Computed values

According to HISS, the TaLaN$_2$O(010) surface (Pbcm, no. 57) (t$_{film}$ = 5.6 Å) has an E$_{vac}$ − E$_{CBM}$ of 1.74 eV.

According to PBEsol+D3(BJ), the rutile stannic oxide(101) surface (P4$_2$/mnm, no. 136) (t$_{film}$ = 8.0 Å) has an E$_{vac}$ − E$_{CBM}$ of 6.33 eV. When SnO2 (P42/mnm) is measured, the electron affinity is 4.8 eV.

According to HSEsol, a nanosheet of SnFBr (P2$_1$/m, no. 11) (3-layer-thick film) has an E$_{vac}$ − E$_{CBM}$ of 2.02 eV.

At the DFT-PBEsol level, the (100) surface of BaI4 (P-1) (11.5 Å film) shows an E$_{vac}$ − E$_{CBM}$ of 4.33 eV.